Calculated properties

At the r2SCAN+U and HSE06 level, Ba<sub>2</sub>MnSi<sub>2</sub>O<sub>7</sub> (P-42<sub>1</sub>m) shows a strongest infrared line wavenumber of 888 cm^-1, an intensity of the strongest infrared line of 1551 km/mol, a total IR intensity of 7304 km/mol and an ω<sub>LO</sub>,max of 1049 cm^-1. According to r2SCAN+U and HSE06, Ba<sub>2</sub>V(BO<sub>3</sub>)<sub>2</sub> (C2/m) has a strongest infrared line wavenumber of 1218 cm^-1, an intensity of the strongest infrared line of 2904 km/mol, a total IR intensity of 8497 km/mol and an ω<sub>LO</sub>,max of 1339 cm^-1. At the r2SCAN+U and HSE06 level, Li<sub>3</sub>UO<sub>4</sub> (I4/mmm) shows a strongest infrared line wavenumber of 462 cm^-1, an intensity of the strongest infrared line of 3101 km/mol, a total IR intensity of 6760 km/mol and an ω<sub>LO</sub>,max of 788 cm^-1. According to r2SCAN meta-GGA, 2H-copper(I) gallium oxide (P6<sub>3</sub>/mmc) has a strongest infrared line wavenumber of 388 cm^-1, an intensity of the strongest infrared line of 1377 km/mol, a total IR intensity of 2116 km/mol and an ω<sub>LO</sub>,max of 755 cm^-1. At the r2SCAN meta-GGA level, Ca<sub>2</sub>TiO<sub>4</sub> (Pnma) shows a strongest infrared line wavenumber of 681 cm^-1, an intensity of the strongest infrared line of 1094 km/mol, a total IR intensity of 4952 km/mol and an ω<sub>LO</sub>,max of 824 cm^-1. At the r2SCAN meta-GGA level, Ca<sub>2</sub>InGaS<sub>5</sub> (Cmc2<sub>1</sub>) shows a strongest infrared line wavenumber of 210 cm^-1, an intensity of the strongest infrared line of 731 km/mol, a total IR intensity of 3947 km/mol and an ω<sub>LO</sub>,max of 415 cm^-1. At the r2SCAN+U and HSE06 level, Ba<sub>7</sub>Mn(BO<sub>3</sub>)<sub>6</sub> (R-3) shows a strongest infrared line wavenumber of 1111 cm^-1, an intensity of the strongest infrared line of 7663 km/mol, a total IR intensity of 27077 km/mol and an ω<sub>LO</sub>,max of 1336 cm^-1. According to r2SCAN meta-GGA, lanthanum hafnium oxynitride (I2<sub>1</sub>2<sub>1</sub>2<sub>1</sub>) has a strongest infrared line wavenumber of 258 cm^-1, an intensity of the strongest infrared line of 2081 km/mol, a total IR intensity of 7556 km/mol and an ω<sub>LO</sub>,max of 859 cm^-1. At the r2SCAN meta-GGA level, Na2Mo2O5(SeO3)2 (C2/c) shows a strongest infrared line wavenumber of 581 cm^-1, an intensity of the strongest infrared line of 4240 km/mol, a total IR intensity of 14437 km/mol and an ω<sub>LO</sub>,max of 991 cm^-1. According to r2SCAN and HSE06, Ba<sub>3</sub>Rh<sub>2</sub>O<sub>9</sub> (R-3c) has a strongest infrared line wavenumber of 662 cm^-1, an intensity of the strongest infrared line of 2781 km/mol, a total IR intensity of 8392 km/mol and an ω<sub>LO</sub>,max of 727 cm^-1. At the r2SCAN meta-GGA level, CuInGeS4 (I-4) shows a strongest infrared line wavenumber of 304 cm^-1, an intensity of the strongest infrared line of 650 km/mol, a total IR intensity of 1772 km/mol and an ω<sub>LO</sub>,max of 397 cm^-1. At the r2SCAN+rVV10 and r2SCAN level, Zn4TeSe3 (P-43m) shows a strongest infrared line wavenumber of 201 cm^-1, an intensity of the strongest infrared line of 1065 km/mol, a total IR intensity of 1325 km/mol and an ω<sub>LO</sub>,max of 240 cm^-1.